Simulation summary

According to PBEsol, a (001) slab of Y2OS2 [P21/c, #14] (13.4 Å thick layer) has a specific surface energy of 0.87 J m-2.
According to PBEsol, a (100) slab of InLaOSe2 [P4/nmm, #129] (8.2 Å thick layer) has a specific surface energy of 0.49 J m-2.
At the HSE06 level, a (10-10) slab of PtHfGe [P-62m, #189] (11.6 Å thick layer) (remark: doubtful: it includes the strain energy of another functional's geometry) shows a specific surface energy of 2.34 J m-2.
According to r2SCAN, the (100) surface of SrCo2GeN [Cmcm] (7.8 Å film) has a specific surface energy of 1.53 J m-2.
According to LDA, a (11-20) slab of Zn2RbCsP2 [P-3m1, #164] (8.1 Å thick layer) (remark: doubtful: it includes the strain energy of another functional's geometry) has a specific surface energy of 0.49 J m-2.
According to HSE06, a (11-20) slab of SnGe4SSe4 [R3m, #160] (3.9 Å thick layer) has a specific surface energy of 0.14 J m-2.
According to PBEsol, a (010) slab of RuSb [Pnma, #62] (5.7 Å thick layer) has a specific surface energy of 1.77 J m-2.
According to r2SCAN+D3(BJ)-ATM, a (100) slab of SnZrO4 [I-4m2, #119] (7.9 Å thick layer) has a specific surface energy of 1.23 J m-2.